{"compound": "Al solute at the Σ9(114)[1-10] STGB in bcc Mo", "system": "A = 0.84 nm² per solute", "method": "r2SCAN", "remark": "only its sign was checked against measurements", "Rice-Wang embrittlement energy per solute atom, signed negative for embrittlers and positive for cohesion enhancers, solute at its lowest-energy site on either fracture surface [eV]": -0.78, "areal change in separation energy caused by the solute, for the most favorable site on either fracture surface [J/m²]": -0.15}
{"compound": "Mn solute at the Σ13 (320)/[001] symmetrical tilt grain boundary of fcc Cu", "system": "A = 0.69 nm² per solute", "method": "r2SCAN", "remark": "only its sign was checked against measurements", "Rice-Wang embrittlement energy per solute atom, signed negative for embrittlers and positive for cohesion enhancers, solute at its lowest-energy site on either fracture surface [eV]": 0.19, "areal change in separation energy caused by the solute, for the most favorable site on either fracture surface [J/m²]": 0.04}
{"compound": "S at the (11-21)[1-100] symmetric tilt grain boundary of hcp Ru", "system": "A = 0.84 nm² per solute", "method": "RPBE", "remark": "only its sign in r2SCAN was checked against measurements", "free-surface minus interface segregation energy per solute atom (Rice-Wang, negative = embrittling), with the solute at its as-cleaved surface site [eV]": -2.68}